Q: What does r2SCAN give for TiMoSn (P6$_3$/mmc, no. 194)?
A: The ΔE$_f$ is -0.1 eV atom⁻¹.